DFT results

Compound & System & Method & Remark & Result \\
\hline
In–O bond scission in aqueous In(OH)2(H2O)-OIn(OH)2(H2O), a molecular model of In2O3, by H2O with the aid of NH3 & 3 additional explicit water molecules, 1 M etchant, hydrolysis & PBE0-D3(BJ)/SMD//B3LYP-D4 & this method missed its lab check; the change with temperature is unreliable; the metal has fewer neighbors than in many solids, so may react far more easily than its film; the metal may hold too few waters; ωB97M-V's barriers on metals are below measured ones; forms with a further bridge, which can be much lower, were left out & per-bond log10 TST rate (rate in s⁻¹) for 1 M etchant at T = 80 °C 7.7 \\
aqueous cleavage of the Si-B bond of Si(OH)3-BH3⁻ (a cluster model of boron-doped silicon) by HF & microsolvated by 3 additional H2O, c(etchant) = 1 mol/L, direct path without an adduct & DLPNO-CCSD(T)/CBS//B3LYP-D4 plus ωB97M-V/SMD solvation & this method missed its lab check; the change with temperature is unreliable & per-bond log10 TST rate (rate in s⁻¹) for 1 M etchant at T = 80 °C -0.4 \\
rupture of the Si–O linkage of Si(OH)2F-OSi(OH)3 (a molecular model of SiO2) on attack by HF together with HCl in water & 1 M pre-complexed etchant, +3 explicit H2O, associative route & LC-ωPBE-D3(BJ)/SMD//B3LYP-D4 & this method missed its lab check; the change with temperature is unreliable & base-10 logarithm of the per-bond Eyring rate in s⁻¹ at 80 °C and a pre-associated etchant concentration of 1 mol L⁻¹ 5.0 \\
the aqueous cleavage of the Si-O bond of Si(CH3)(OH)2-OSiH3 (a cluster model of a low-k organosilicate) by HF & 3 further explicit waters, etchant at 1 mol/L, associative path & DLPNO-CCSD(T)/CBS//B3LYP-D4 plus ωB97M-V/SMD solvation & this method missed its lab check; the change with temperature is unreliable & per-bond log10 TST rate (rate in s⁻¹) for 1 M etchant at T = 80 °C -0.7 \\
the aqueous oxidation of the Si-Si bond of SiHF2-SiH3 (a cluster model of silicon) by HO2⁻ & 3 further explicit waters, etchant at 1 mol/L, multistep oxidation & ωB97M-V/C-PCM//B3LYP-D4 & this method missed its lab check; the change with temperature is unreliable; another path, with a much lower barrier, may be taken instead & per-bond log10 TST rate (rate in s⁻¹) for 1 M etchant at T = 80 °C 6.9 \\
the aqueous cleavage of the Si-O bond of Si(CH3)2(OH)-OSi(OH)3 (a cluster model of a low-k organosilicate) by water (helped by H3PO4) & 3 further explicit waters, etchant at 1 mol/L, associative path & LC-ωPBE-D3(BJ)/SMD//B3LYP-D4 & this method missed its lab check; the change with temperature is unreliable & per-bond log10 TST rate (rate in s⁻¹) for 1 M etchant at T = 80 °C -4.4; per-bond log10 TST rate (rate in s⁻¹) for 1 M etchant at T = 160 °C -3.2 \\
the aqueous cleavage of the Si-O bond of SiF2-O in the ring SiF2O(SiH2O)4 (a cluster model of SiO2) by F⁻ & 3 further explicit waters, etchant at 1 mol/L, associative path & LC-ωPBE-D3(BJ)/SMD//B3LYP-D4 & this method missed its lab check; the change with temperature is unreliable & per-bond log10 TST rate (rate in s⁻¹) for 1 M etchant at T = 80 °C 5.5 \\
Si–N bond cleavage by aqueous NH2O⁻ in the silicon nitride cluster model SiF3-N(SiH3)2 & 3 additional explicit water molecules, 1 M etchant, associative mechanism & LC-ωPBE-D3(BJ)/SMD//B3LYP-D4 & this method missed its lab check; the change with temperature is unreliable; rough, as its top isn't a saddle; ωB97M-V's Si-N barriers are far below those from measured etch rates & per-bond log10 TST rate (rate in s⁻¹) for 1 M etchant at T = 80 °C -29.5 \\
rupture of the Hf–O linkage of HfF3–OSi(OH)3 (a molecular model of hafnium silicate) on reaction with H3PO4 in water & extra explicit waters: 3, etchant: 1 M, path: new group binds to the metal first & r2SCAN-D4/SMD//B3LYP-D4 & this method missed its lab check; the change with temperature is unreliable; rough, as its top isn't a saddle; the metal has fewer neighbors than in many solids, so may react far more easily than its film; the metal may hold too few waters; ωB97M-V's barriers on metals are below measured ones; forms with a further bridge, which can be much lower, were left out & per-bond log10 TST rate (rate in s⁻¹) for 1 M etchant at T = 80 °C 4.0; per-bond log10 TST rate (rate in s⁻¹) for 1 M etchant at T = 160 °C 5.6 \\
Ge–Si scission by 2 HF(aq) in the Ge(SiH3)(OH)2-SiH3 cluster representing SiGe & explicit solvation by 3 extra waters, 1 molar etchant in preassociated form, direct channel, not via an adduct & ωB97M-V/C-PCM//B3LYP-D4 & this method missed its lab check; the change with temperature is unreliable; ωB97M-V's barriers for Ge and SiGe are far above those from measured etch rates & base-10 logarithm of the per-bond Eyring rate in s⁻¹ at 80 °C and a pre-associated etchant concentration of 1 mol L⁻¹ -12.8 \\
aqueous-phase reaction of HF and CH3COOH with the silicon cluster model Si(SiH3)F2-SiH3 that breaks the Si–Si bond & 1 M pre-complexed etchant, +3 explicit H2O, associative route & PBE0-D3(BJ)/SMD//B3LYP-D4 & this method missed its lab check; the change with temperature is unreliable; rough, as its top isn't a saddle; B3LYP-D4 and ωB97M-V disagree, so the saddle may be misplaced & base-10 logarithm of the per-bond Eyring rate in s⁻¹ at 80 °C and a pre-associated etchant concentration of 1 mol L⁻¹ -0.4 \\
Si–O bond cleavage in the low-k organosilicate cluster model Si(CH3)3–OSiH3 by HF with H3PO4 in aqueous solution & explicit solvation by 3 extra waters, 1 molar etchant in preassociated form, direct channel, not via an adduct & ωB97M-V/C-PCM//B3LYP-D4 & this method missed its lab check; the change with temperature is unreliable & base-10 logarithm of the per-bond Eyring rate in s⁻¹ at 80 °C and a pre-associated etchant concentration of 1 mol L⁻¹ -6.3; base-10 logarithm of the per-bond Eyring rate in s⁻¹ at 160 °C and a pre-associated etchant concentration of 1 mol L⁻¹ -4.6 \\
breaking of the silicon-silicon bond in Si(OH)3-SiH3 (a molecular model of silicon) by NH3 under aqueous conditions & 3 additional explicit water molecules, 1 M etchant, associative mechanism & LC-ωPBE-D3(BJ)/SMD//B3LYP-D4 & this method missed its lab check; the change with temperature is unreliable & per-bond log10 TST rate (rate in s⁻¹) for 1 M etchant at T = 80 °C -5.4 \\
breaking of the silicon-silicon bond in Si(OH)3-SiH3 (a molecular model of silicon) by the OH⁻ ion in water & 4 additional explicit water molecules, 1 M etchant, associative mechanism & PBE0-D3(BJ)/SMD//B3LYP-D4 & this method missed its lab check; the change with temperature is unreliable & per-bond log10 TST rate (rate in s⁻¹) for 1 M etchant at T = 80 °C 3.9 \\
breaking of the silicon-silicon bond in SiH2(OH)-SiH2SiH3 (a molecular model of silicon) by the OH⁻ ion in water & 3 additional explicit water molecules, 1 M etchant, associative mechanism & PBE0-D3(BJ)/SMD//B3LYP-D4 & this method missed its lab check; the change with temperature is unreliable & per-bond log10 TST rate (rate in s⁻¹) for 1 M etchant at T = 80 °C 4.9 \\
Si–H bond scission by HF2⁻(aq) in the SiGe model cluster Si(GeH3)(SiH3)(OH)–H & 3 additional explicit water molecules, 1 M etchant, associative mechanism & r2SCAN-D4/SMD//B3LYP-D4 & this method missed its lab check; the change with temperature is unreliable & per-bond log10 TST rate (rate in s⁻¹) for 1 M etchant at T = 80 °C 5.0 \\
aqueous Si-O scission with the HF/H3O⁺ pair as the etchant (Si(OSiH3)2(OCH3)-OSiH3 cluster for SiO2) & 1 M pre-complexed etchant, +3 explicit H2O, associative route & LC-ωPBE-D3(BJ)/SMD//B3LYP-D4 & this method missed its lab check; the change with temperature is unreliable & base-10 logarithm of the per-bond Eyring rate in s⁻¹ at 80 °C and a pre-associated etchant concentration of 1 mol L⁻¹ 1.3 \\
Si–O bond cleavage in the low-k organosilicate cluster model Si(CH3)3–OSiH3 by HF with HCl in aqueous solution & explicit solvation by 3 extra waters, 1 molar etchant in preassociated form, direct channel, not via an adduct & ωB97M-V/C-PCM//B3LYP-D4 & this method missed its lab check; the change with temperature is unreliable & base-10 logarithm of the per-bond Eyring rate in s⁻¹ at 80 °C and a pre-associated etchant concentration of 1 mol L⁻¹ -0.5 \\
Ge-Si bond breaking by HF(aq) in SiGe modeled as a Ge(OH)2F-SiH3 cluster & 3 additional explicit water molecules, 1 M etchant, associative mechanism & LC-ωPBE-D3(BJ)/SMD//B3LYP-D4 & this method missed its lab check; the change with temperature is unreliable; ωB97M-V's barriers for Ge and SiGe are far above those from measured etch rates & per-bond log10 TST rate (rate in s⁻¹) for 1 M etchant at T = 80 °C -17.6 \\
aqueous cleavage of the Si-O bond of Si(CH=CH2)(OH)2-OSiH3 (a cluster model of a low-k film or a silane's monolayer) by OH⁻ & 3 additional explicit water molecules, 1 M etchant, associative mechanism & r2SCAN-D4/SMD//B3LYP-D4 & this method missed its lab check; the change with temperature is unreliable & per-bond log10 TST rate (rate in s⁻¹) for 1 M etchant at T = 80 °C 4.4 \\
aqueous cleavage of the Zn-O bond of Zn(OH)(H2O)2-OZn(OH)(H2O)2 (a cluster model of an oxide of In, Ga, Zn or Sn, such as IGZO or ITO) by HF2⁻ with NH4⁺ & pathway with the new ligand coordinating to the metal first, 3 additional explicit waters, preformed etchant complex at 1 mol/L & r2SCAN-D4/SMD//B3LYP-D4 & this method missed its lab check; the change with temperature is unreliable; the metal has fewer neighbors than in many solids, so may react far more easily than its film; the metal may hold too few waters; ωB97M-V's barriers on metals are below measured ones; forms with a further bridge, which can be much lower, were left out & base-10 logarithm of the per-bond Eyring rate in s⁻¹ at 80 °C and a pre-associated etchant concentration of 1 mol L⁻¹ 7.5 \\
aqueous oxidation of the Si-P bond of SiH2(OH)-PH2 (a cluster model of phosphorus-doped silicon) by HO2⁻ & explicit solvation by 3 extra waters, 1 molar etchant, oxidation in more than one elementary step & r2SCAN-D4/SMD//B3LYP-D4 & this method missed its lab check; the change with temperature is unreliable & per-bond log10 TST rate (rate in s⁻¹) for 1 M etchant at T = 80 °C 7.2 \\
the aqueous cleavage of the Si-C bond of SiF3-CH3 (a cluster model of a low-k organosilicate) by acid hydrolysis with H3O⁺ & 6 further explicit waters, etchant at 1 mol/L, associative path & r2SCAN-D4/SMD//B3LYP-D4 & this method missed its lab check; the change with temperature is unreliable; probably too high, as the hydronium must stay beside the bond & per-bond log10 TST rate (rate in s⁻¹) for 1 M etchant at T = 80 °C -9.2; per-bond log10 TST rate (rate in s⁻¹) for 1 M etchant at T = 160 °C -7.0 \\
aqueous silicon–carbon bond hydrolysis facilitated by 1,2-diaminoethane in the Si(OH)3–CH3 cluster representing a low-κ organosilicate & 3 additional explicit water molecules, 1 M etchant, associative mechanism & PBE0-D3(BJ)/SMD//B3LYP-D4 & this method missed its lab check; the change with temperature is unreliable & per-bond log10 TST rate (rate in s⁻¹) for 1 M etchant at T = 80 °C -11.1 \\
aqueous oxidation of the Si-H bond of Si(BH3⁻)(SiH3)(OH)-H (a cluster model of silicon with boron) by HO2⁻ & explicit solvation by 3 extra waters, 1 molar etchant, oxidation in more than one elementary step & PBE0-D3(BJ)/SMD//B3LYP-D4 & this method missed its lab check; the change with temperature is unreliable; continuum solvation is poor at so high a charge & per-bond log10 TST rate (rate in s⁻¹) for 1 M etchant at T = 80 °C -1.1 \\
the aqueous cleavage of the Si-N bond of Si(NH2)2(OH)-NHSiH3 (a cluster model of silicon nitride) by HF2⁻ & 3 further explicit waters, etchant at 1 mol/L, associative path & ωB97M-V/C-PCM//B3LYP-D4 & this method missed its lab check; the change with temperature is unreliable; probably overstates the barrier, as another protonated group would leave first; ωB97M-V's Si-N barriers are far below those from measured etch rates & per-bond log10 TST rate (rate in s⁻¹) for 1 M etchant at T = 80 °C 1.4 \\
wet-etch step in which aqueous OH⁻ breaks the Ge-Si bond of the SiGe cluster model GeH(OH)2-SiH3 & 3 additional explicit water molecules, 1 M etchant, associative mechanism & LC-ωPBE-D3(BJ)/SMD//B3LYP-D4 & this method missed its lab check; the change with temperature is unreliable; ωB97M-V's barriers for Ge and SiGe are far above those from measured etch rates & per-bond log10 TST rate (rate in s⁻¹) for 1 M etchant at T = 80 °C -3.2 \\
the aqueous oxidation of the Si-Ge bond of SiH2(GeH3)-GeH3 (a cluster model of SiGe) by peracetic acid & 3 further explicit waters, etchant at 1 mol/L, one-step oxidation & ωB97M-V/C-PCM//B3LYP-D4 & this method missed its lab check; the change with temperature is unreliable; ωB97M-V's barriers for Ge and SiGe are far above those from measured etch rates & per-bond log10 TST rate (rate in s⁻¹) for 1 M etchant at T = 80 °C -8.7 \\
the aqueous cleavage of the B-O bond of B(OH)2-OSi(OH)3 (a cluster model of borosilicate glass) by OH⁻ with N(CH3)4⁺ & 3 further explicit waters, etchant at 1 mol/L, its parts already together, associative path & LC-ωPBE-D3(BJ)/SMD//B3LYP-D4 & this method missed its lab check; the change with temperature is unreliable & base-10 logarithm of the per-bond Eyring rate in s⁻¹ at 80 °C and a pre-associated etchant concentration of 1 mol L⁻¹ 7.3 \\
splitting of the silicon–hydrogen bond of Si(SiH3)2(OH)–H (a cluster mimicking silicon) by HF dissolved in water & 3 additional explicit water molecules, 1 M etchant, associative mechanism & r2SCAN-D4/SMD//B3LYP-D4 & this method missed its lab check; the change with temperature is unreliable & per-bond log10 TST rate (rate in s⁻¹) for 1 M etchant at T = 80 °C 3.1 \\
the aqueous cleavage of the Si-N bond of Si(NH2)2(OH)-N(SiH3)2 (a cluster model of silicon nitride) by water (helped by H3PO4) & 3 further explicit waters, etchant at 1 mol/L, associative path & ωB97M-V/C-PCM//B3LYP-D4 & this method missed its lab check; the change with temperature is unreliable; probably overstates the barrier, as another protonated group would leave first; ωB97M-V's Si-N barriers are far below those from measured etch rates & per-bond log10 TST rate (rate in s⁻¹) for 1 M etchant at T = 80 °C 3.2; per-bond log10 TST rate (rate in s⁻¹) for 1 M etchant at T = 160 °C 5.0 \\
F⁻-mediated splitting of Sn(OH)3-OSn(OH)3 (SnO2 model cluster) at its Sn–O bond under aqueous conditions & 1 further explicit water, etchant at 1 mol/L, a path on which the metal first binds the new group & ωB97M-V/C-PCM//B3LYP-D4 & this method missed its lab check; the change with temperature is unreliable; the metal has fewer neighbors than in many solids, so may react far more easily than its film; the metal may hold too few waters; with so few waters the separated reactants lie too high, so the etchant seems too reactive; ωB97M-V's barriers on metals are below measured ones; forms with a further bridge, which can be much lower, were left out & per-bond log10 TST rate (rate in s⁻¹) for 1 M etchant at T = 80 °C 1.6 \\